First-principles data

Within HSEsol, a Nb atom occupying a Si lattice site in 1T-SiTe2 (1 out of 18) (remark: doubtful) is found to have a density of states N(E) averaged over approximately EF ± 0.4 eV of 0.294 states/eV per atom.
A Pt atom occupying a Nb lattice site in A15 Nb3Si (space group No. 223) (1 out of 24) was studied in rev-vdW-DF2, where its density of states N(E) averaged over approximately EF ± 0.4 eV equals 0.887 states/eV per atom.
Sb substituting for Mo in WC-type MoN (space group P-6m2) (25% Sb) was studied in r2SCAN+SOC, where its density of states N(E) averaged over approximately EF ± 0.4 eV equals 0.420 states/eV per atom.
Se substituting for N in TaMoN (space group P4/nmm) (25% Se) was studied in r2SCAN, where its density of states N(E) averaged over approximately EF ± 0.4 eV equals 0.283 states/eV per atom.
Within AM05, PtAgBi2 (space group P-3m1) is found to have a density of states N(E) averaged over approximately EF ± 0.4 eV of 0.383 states/eV per atom.
Neutral antisite Fe on the Co sublattice (next to 2 Co, 2 Fe, 2 Mn and 6 Ni) in Ni6Co3Fe2Mn (space group No. 10) (24-atom host supercell) was studied in LDA, where its density of states N(E) averaged over approximately EF ± 0.4 eV equals 1.168 states/eV per atom, its near-EF spin polarization equals -3.03 %, its net spin magnetization integrated over the cell equals 30.18 Bohr magnetons and its largest atomic spin magnetic moment equals 2.604 Bohr magnetons.
Neutral H in an interstitial position in Rh5Y2P2 (space group No. 123) (36-atom host supercell) was studied in MVS, where its density of states N(E) averaged over approximately EF ± 0.4 eV equals 0.452 states/eV per atom.
Within r2SCAN, neutral antisite Ti on the Al sublattice in Al2PtCo2IrTi2 (space group No. 115) (32-atom host supercell) is found to have a density of states N(E) averaged over approximately EF ± 0.4 eV of 0.316 states/eV per atom, a near-EF spin polarization of 81.49 %, a net spin magnetization integrated over the cell of 13 Bohr magnetons and a largest atomic spin magnetic moment of 1.595 Bohr magnetons.
Within r2SCAN, a Sb atom occupying a Bi lattice site in Bi2La4AsN2 (space group No. 12) (1 out of 6) is found to have a density of states N(E) averaged over approximately EF ± 0.4 eV of 0.318 states/eV per atom.
A Mg atom occupying a Ge lattice site in Y5Ge3 (space group No. 193) (1 out of 12) was studied in r2SCAN, where its density of states N(E) averaged over approximately EF ± 0.4 eV equals 0.623 states/eV per atom.
Al3Ga4Ag (space group No. 2) was studied in PBEsol, where its density of states N(E) averaged over approximately EF ± 0.4 eV equals 0.393 states/eV per atom.
A neutral Pt-site vacancy in Ni3PtGeSi3 (space group No. 146) (32-atom host supercell) was studied in HSE06, where its density of states N(E) averaged over approximately EF ± 0.4 eV equals 0.296 states/eV per atom.